formula  space group  method  remark  result
AlGaIn₂SiTe₄  #1  Boltzmann equation in r²SCAN+rVV10  -  κ_L anisotropy (max/min) at 300 K from the r²SCAN phonon BTE 1.14; minimum over directions of the lattice thermal conductivity κ_l at 300 K from r2SCAN Boltzmann transport 4.02 W m-1 K-1; average lattice thermal conductivity at 300 K from the Boltzmann transport equation with r2SCAN 4.27 W m-1 K-1
PdBa₄As₂  #166  Boltzmann equation in r²SCAN+rVV10  without scattering by electrons; metallic, and in good metals electrons carry most of the heat; the lattice part leaves out scattering by electrons, so may be too high  κ_L anisotropy (max/min) at 300 K from the r²SCAN phonon BTE 1.08; minimum over directions of the lattice thermal conductivity κ_l at 300 K from r2SCAN Boltzmann transport 1.01 W m-1 K-1; average lattice thermal conductivity at 300 K from the Boltzmann transport equation with r2SCAN 1.06 W m-1 K-1
GaReGe  #107  Boltzmann equation in r²SCAN  -  κ_L anisotropy (max/min) at 300 K from the r²SCAN phonon BTE 1.10; minimum over directions of the lattice thermal conductivity κ_l at 300 K from r2SCAN Boltzmann transport 15.16 W m-1 K-1; mean relative phonon linewidth at 300 K (r2SCAN) 0.6 %; average lattice thermal conductivity at 300 K from the Boltzmann transport equation with r2SCAN 16.18 W m-1 K-1
Ba₂SiSb₄  #8  Boltzmann equation in r²SCAN  without scattering by electrons; metallic, and in good metals electrons carry most of the heat; the lattice part leaves out scattering by electrons, so may be too high  κ_L anisotropy (max/min) at 300 K from the r²SCAN phonon BTE 2.42; minimum over directions of the lattice thermal conductivity κ_l at 300 K from r2SCAN Boltzmann transport 0.99 W m-1 K-1; average lattice thermal conductivity at 300 K from the Boltzmann transport equation with r2SCAN 1.73 W m-1 K-1
Ru₂Ba₃O₁₀  #8  Boltzmann equation in r²SCAN  without scattering by spins  κ_L anisotropy (max/min) at 300 K from the r²SCAN phonon BTE 1.15; minimum over directions of the lattice thermal conductivity κ_l at 300 K from r2SCAN Boltzmann transport 0.58 W m-1 K-1; average lattice thermal conductivity at 300 K from the Boltzmann transport equation with r2SCAN 0.62 W m-1 K-1
RhNbGe  #189  Boltzmann equation in r²SCAN+rVV10  without scattering by electrons; metallic, and in good metals electrons carry most of the heat; the lattice part leaves out scattering by electrons, so may be too high  κ_L anisotropy (max/min) at 300 K from the r²SCAN phonon BTE 1.42; minimum over directions of the lattice thermal conductivity κ_l at 300 K from r2SCAN Boltzmann transport 4.10 W m-1 K-1; average lattice thermal conductivity at 300 K from the Boltzmann transport equation with r2SCAN 4.67 W m-1 K-1; r²SCAN+rVV10 κ_l,avg at T = 300 K and grain size d = 20 nm 2.23 W m-1 K-1
NiBe₂O₃  #36  Boltzmann equation in r²SCAN  without scattering by spins  κ_L anisotropy (max/min) at 300 K from the r²SCAN phonon BTE 1.77; minimum over directions of the lattice thermal conductivity κ_l at 300 K from r2SCAN Boltzmann transport 12.83 W m-1 K-1; r²SCAN-calculated mean κ_ph at 300 K 16.7 W m-1 K-1
Tl2MgNiAl10F36  P-1  Boltzmann equation in r²SCAN  without scattering by spins  κ_L anisotropy (max/min) at 300 K from the r²SCAN phonon BTE 1.34; minimum over directions of the lattice thermal conductivity κ_l at 300 K from r2SCAN Boltzmann transport 2.25 W m-1 K-1; r²SCAN-calculated mean κ_ph at 300 K 2.68 W m-1 K-1